K2HSCl (P21/m) / PBEsol (remark: doubtful) / reciprocal of the direction-averaged inverse hole effective mass 1.819 m₀